DFT results

Crystal, System, Theory, Remark, Result
dissociative electron capture by gaseous MnH(CO)4 to form the MnH(CO)3⁻ anion and neutral CO, -, PBE0-D3(BJ)//ωB97X-D3(BJ), not checked against measurements; the double hybrid and the other functionals disagree, 0 K thermochemical threshold energy -0.22 eV
gas-phase reaction NbH5 + H2O → NbH4(OH) + H2, -, PBE0-D3(BJ), not checked against measurements, "molar enthalpy of reaction, Δ_rH_m, at 298 K -185.6 kJ mol⁻¹; reaction entropy ΔSr (298 K, 1 bar) -35 J/(mol K)"
the reaction CH3C(N)NC(CH2)O* → CH3C(N)NCCH2* + O* on Cu(111), -, r2SCAN+rVV10//rev-vdW-DF2, the same calculation in rev-vdW-DF2 missed its lab check, activation barrier relative to the adsorbed reactant 1.48 eV
pristine W(110), "Mo(CO)6 adsorbed on a full inhibitor layer of benzenethiol (bound by PhSH → C6H5* + S* + ½ H2; 2.0 per nm²), supercell area of 1.48 nm²", transition-state theory on r2SCAN+rVV10, not checked against measurements; with estimated vibrations, log10 of the rate coefficient for molecular desorption in s⁻¹ at 150 °C 12.0